monoclinic HfO2 [P2_1/c], point defect S_O, O site, CN = 3 (Hf), d_avg = 2.08 Å, M = 0 μB (q = +8), 1 μB (q = +7) by DFT (r2SCAN) (remark: it has rearranged away from the named sites; the same atoms are lower as another defect; one charge is never the lowest (negative U); an unsure charge correction; the carrier changes its orbital on the way; one vibration describes it poorly; the host also self-traps holes; from an extrapolated curve; such barriers missed their lab check, and real ones can be far lower) -> activation barrier for capture of a hole at charge +7, Marcus model 0.56 eV
diamond cubic Si [Fd-3m], Sb_Si–Au_Si center, μ_tot(q = 0) = 2 μB, μ_tot(q = -1) = 1 μB by HISS (remark: the spin is unsure; such barriers missed their lab check, and real ones can be far lower) -> E_b (Marcus), electron capture, q = 0 0.12 eV, activation barrier for capture of a hole at charge -1, Marcus model 0.89 eV